Formula, Symmetry, Functional, Result
Rb2CdZn2Se4, C2/m, r²SCAN+rVV10, formation energy relative to the convex hull 18 meV atom⁻¹; E_coh per atom 2.94 eV/atom; density 5.04 g/cm3
GaZr2Te4, C2/m, r²SCAN+rVV10, interband part of Im ε(ω) at a photon energy of 3 eV 8.2; interband part of Im ε(ω) at a photon energy of 5 eV 9.8